Simulation summary

ordered Sb2Te1.5S1.5 (space group Pmc21)
functional: HSE06+D3
formation energy per atom: -0.17 eV/atom

Ra2PrInTe5 (space group Cmc21)
functional: r2SCAN+rVV10
formation energy per atom: -1.53 eV/atom

Sc6MoO12 (space group R-3)
functional: HSE06
formation energy per atom: -3.34 eV/atom

Bi3InSe6 (space group R3m)
functional: r2SCAN+rVV10
formation energy per atom: -0.49 eV/atom

CaFe2O4-type BaLa2O4
functional: HSE06
formation energy per atom: -3.25 eV/atom

Li6ZnCl8 (space group Fm-3m)
functional: HSE06
formation energy per atom: -1.81 eV/atom

Hf2TiC3 (space group P-3m1)
functional: r²SCAN
formation energy per atom: -1.01 eV/atom

Ba6ThO8 (space group Fm-3m)
functional: r²SCAN
formation energy per atom: -3.02 eV/atom

Pt8In2As (space group P4/mmm)
functional: r²SCAN
formation energy per atom: -0.42 eV/atom

TlIBr2 (space group R-3m)
functional: r2SCAN+rVV10
formation energy per atom: -0.43 eV/atom

Li7Mg2 (space group P-3m1)
functional: r²SCAN
formation energy per atom: -0.02 eV/atom

WO3 (space group P21/c)
functional: r2SCAN+rVV10
formation energy per atom: -2.34 eV/atom
observed: WO3 (α): formation enthalpy -842.9 kJ/mol (298 K)

GeNb5Se8 (space group C2/m)
functional: r²SCAN
formation energy per atom: -0.78 eV/atom

B3 MgS
functional: r²SCAN
formation energy per atom: -1.65 eV/atom
observed: MgS (Fm-3m): formation enthalpy -347 kJ/mol, or -1.8 eV/atom (298 K)

CsZr2(AsO4)3 (space group R-3c)
functional: HSE06
formation energy per atom: -2.20 eV/atom

Hf2Pd2Au (space group Cmcm)
functional: r²SCAN
formation energy per atom: -0.72 eV/atom

Mg3FeAl3Ge2 (space group P-62m)
functional: r²SCAN
formation energy per atom: -0.12 eV/atom

Ca3Al2Sn2SiO12 (space group I41/acd)
functional: HSE06
formation energy per atom: -2.76 eV/atom

BaZrTe3 (space group Pnma)
functional: r²SCAN
formation energy per atom: -1.48 eV/atom

LaAgTiO4 (space group P4/nmm)
functional: HSE06
formation energy per atom: -2.68 eV/atom

CoSeO4·H2O (space group C2/c)
functional: r2SCAN+rVV10
formation energy per atom: -1.00 eV/atom

ZrFe6Ga6 (space group Immm)
functional: r²SCAN
formation energy per atom: -0.27 eV/atom

GdMn3V4O12 (space group Im-3)
functional: r²SCAN
formation energy per atom: -2.62 eV/atom

Mg2CdZn2Se5 (space group Imm2)
functional: HSE06
formation energy per atom: -1.06 eV/atom

zuktamrurite (FeP2)
functional: r2SCAN+rVV10
formation energy per atom: -0.46 eV/atom
observed: formation enthalpy -221 kJ/mol (298 K, relative to white phosphorus)

luzonite-type Ga0.75Al0.25As
functional: HSE06
formation energy per atom: -0.49 eV/atom

NaPt3Be2 (space group P4/mmm)
functional: r²SCAN
formation energy per atom: -0.60 eV/atom

Ga4SnO8 (space group C2/m)
functional: r²SCAN
formation energy per atom: -2.03 eV/atom

Sr3ZnON2 (space group P4/mmm)
functional: r²SCAN
formation energy per atom: -1.36 eV/atom

La5CuBi3 (space group P63/mcm)
functional: r²SCAN
formation energy per atom: -0.89 eV/atom

Ag4Bi2O5 (space group Pnna)
functional: r2SCANh
formation energy per atom: -0.65 eV/atom

Mo3N2 (space group C2/m)
functional: r²SCAN
formation energy per atom: -0.40 eV/atom